Simulation summary

Crystal & Case & Method & Remark & Result \\
\hline
amorphous multicomponent oxide with In, Ga and Zn cations in a mole ratio of 1:3:2 & O atom (of those within 4 Å) whose 1s level changes most at an O vacancy holding one H (charge +1) & HSE06 ΔSCF on r²SCAN geometries & not checked against measurements; a learned potential made the glass; some sites include a lasting rearrangement of the glass & O 1s ΔBE spread (1σ over 24 sites) 0.52 eV \\
hydroxylated α-Al2O3(0001), with 15.3 bridging OH per nm² & P atom (in a molecule with no bond to the surface; bonded to 3 O and C) of intact adsorbed BuPO3H2, coverage 0.73 per nm² & PBEsol ΔSCF on r²SCAN+rVV10 geometries & not checked against measurements & core-level P 2p3/2 binding-energy shift (relative to P bonded to 3 O and C in gaseous BuPO3H2) -1.72 eV \\